First-principles data

Formula  System  Functional  Remark  Result
antipolar Pbca-Hf0.25Zr0.75O2 with 6.25% of the host cations replaced by gadolinium and 1.56% of the oxygen sites left vacant to compensate  zero pressure, one Zr23Hf7Gd2O63 SQS  HSE06 on r2SCAN+rVV10 geometries  not checked against measurements; 4f levels left out  calculated band gap (counting any defect levels) 5.02 eV
In-Ga-Zn oxide (amorphous, 5:1:3 metal atomic ratio)  Zn atom (neighbours O at 1.87, 1.87 and 1.98 Å; nearest metal In at 3.12 Å; 2.34 Å from the defect) at an O vacancy (charge +2; the missing O was bonded to 1 In and 3 Zn; nearest metals Zn at 2.2 Å, In at 2.2 Å, Zn at 2.3 Å, Zn at 2.3 Å and In at 2.8 Å)  HSE06 on r2SCAN geometries  such values missed their lab check; a learned potential made the glass  ⁶⁷Zn quadrupole coupling constant (C_Q) 49.8 MHz; EFG asymmetry parameter η 0.61
CoCp(CO)2 adsorbed on a free monolayer of WS2  coverage 0.72 per nm², intact  rev-vdW-DF2//r2SCAN+rVV10  not checked against measurements  electronic adsorption energy ΔE_ads, exothermic negative -0.48 eV
ligand redistribution InCl3(g) + BBr3(g) → InBrCl2(g) + BBr2Cl(g)  -  ωB97M-V//ωB97X-D3(BJ)  not checked against measurements  singlet TS enthalpy at 298 K with respect to the isolated reactants (step 1 of 2) -23.1 kJ mol⁻¹
Pt_n cluster (n = 6) on a clean wurtzite ZnO(10-10) slab  lowest-energy structure found, unreacted with the surface  rev-vdW-DF2  the same calculation in r2SCAN+rVV10 missed its lab check; the intact adatom is only metastable; rests on an intact structure that is metastable against reacting with the surface  per-atom dissociation energy of the supported cluster into isolated adatoms 1.45 eV; E_(N−1) + E_1 − E_N (adsorbed clusters and isolated adatom) 2.00 eV
HCl adsorbed on Si-terminated PtSi(011) (axes b < a < c) precovered with 10.1 Si per nm²  1.58 nm² cell  optB88-vdW//rev-vdW-DF2  the same calculation in rev-vdW-DF2 missed its lab check on clean surfaces  adsorbate binding energy (negative = attractive) -0.37 eV; change in E_ads with respect to the pristine surface (positive = less strongly bound) -0.09 eV
the gas-phase ion-pair formation e⁻ + MoCl5(SH) → MoCl4(SH)⁺ (as loosely held pieces) + Cl⁻ + e⁻  -  CCSD(T)//ωB97X-D3(BJ)  not checked against measurements; some of this molecule's thresholds have a large triples correction  0 K thermochemical threshold energy 5.62 eV
surface reaction NH3* + I* → NH2* + HI* on an Al/Cu-terminated η2-CuAl(001) slab in the b < c < a axis setting  -  rev-vdW-DF2  not checked against measurements  reaction energy for separately adsorbed reactants and products 1.38 eV
reaction Ru(MeCp)2* → Ru(MeCp)* + (MeCp)* on Ru(0001) precovered with 10.1 H per nm²  slab area 1.59 × 10⁻¹⁴ cm² per cell  RPBE//rev-vdW-DF2  the search may have missed a lower arrangement of the layer; the clean surface was searched harder than the layer; DFT didn't follow the whole path; the clean surface's value is doubtful  transition-state destabilization relative to the clean surface, both energies referenced to the gas (positive = less stable) 0.57 eV
MgO (100) surface, no adsorbates  reaction MgCl2(CH3CN)* + 2 H* (on O) → Mg vacancy holding 2 H + MgCl2(CH3CN)(g) at a top Mg atom (originally bonded to 5 O), periodic surface cell, 1.41 nm² in area  HSE06-D3(BJ)//r2SCAN+rVV10  not checked against measurements; a state may be metastable  E_des(etch product) 3.08 eV
α-cristobalite SiO2(101) with 4.9 Q³ silanols/nm²  Br atom (bonded to Ga; accepting an H bond from O; one of 3 alike) of intact adsorbed GaBr3, at a coverage of 0.61/nm²  HSE06 ΔSCF on r2SCAN+rVV10 geometries  not checked against measurements  Br 3d5/2 core-level shift (CLS) from the line of Br bound to Ga in gas-phase GaBr3 -1.16 eV
near-interfacial V_Ge center in a SiO2-on-Ge(001) stack  4.9 Å into the Ge from interface 1, at a site bonded to 4 Ge  HSE06  one site in one model; one charge is only metastable; not converged with the cell's size; this method missed its lab check  E_t − E_v (+1/0), Ge -0.34 eV; E_C − E_t (+1/0, Ge) 1.01 eV; (+1/0) charge transition level above the VBM of amorphous SiO2 3.05 eV; CTL (+1/0) depth below the a-SiO2 CBM 4.42 eV; E_t − E_v (-2/-3), Ge 0.70 eV; E_C − E_t (-2/-3, Ge) -0.03 eV